compound, theory, remark, rate per path of hopping in the second easiest direction (25 °C) [s⁻¹], rate per path of hopping in the second easiest direction (100 °C) [s⁻¹], rate per path of hopping in the second easiest direction (250 °C) [s⁻¹], rate per path of hopping in the second easiest direction (400 °C) [s⁻¹]
a single Si adatom on Mo(211), transition-state theory on r2SCAN+rVV10, this method missed its lab check on barriers; the slab's magnetism may be an artefact, 2.7e-21, 1.3e-14, 5.4e-07, 0.0090
single N atom adsorbed on W(211), transition-state theory on RPBE with PBEsol's prefactor, the same calculation in r2SCAN+rVV10 missed its lab check on barriers, 3.5e-06, 0.018, 290, 65000
"lone Ni ad-atom directly on InP(110), with no layer in between", transition-state theory on r2SCAN+rVV10, "this method missed its lab check on barriers; the adatom is metastable, as it's lower once it enters or rearranges the surface; it lies within the top layers, so is no ordinary adatom", 1.7e-13, 1.9e-08, 0.011, 17